Calculations on β′-MgAg with GGA-PBEsol yield a lattice constant a of 3.284 Å, a density of 6.197 g/cm³, a mean distance to the nearest neighbour of 2.844 Å, a shortest distance from Ag to its first shell of neighbours of 2.844 Å and a longest distance from Ag to its first shell of neighbours of 2.844 Å. As measured, it has a = 3.32 Å (B2) and a density of 6.013 g/cm³ (beta', single crystal, 350 K). With GW (G₀W₀@PBE), we obtain for B2 LiI a calculated band gap of 3.43 eV. In the lab, LiI (NaCl structure, Fm-3m) shows a band gap of 6.1 eV.